r2SCAN+rVV10 gives a free-standing (101) slab of monoclinic (P21/c) Hf0.5Zr0.5O2 with 8 cation layers (layered Hf/Zr ordering, 3 adsorbed H2O per face, 41 Å² surface cell) (remark: not checked against measurements) a cation interlayer relaxation Δd_1,2 vs. bulk (counted from the surface inward, top and bottom averaged) of -4.9 %, a cation interlayer relaxation Δd_2,3 vs. bulk (counted from the surface inward, top and bottom averaged) of 3.1 %, a cation interlayer relaxation Δd_3,4 vs. bulk (counted from the surface inward, top and bottom averaged) of -0.3 % and a cation interlayer relaxation Δd_4,5 vs. bulk (counted from the surface inward, top and bottom averaged) of 1.4 %.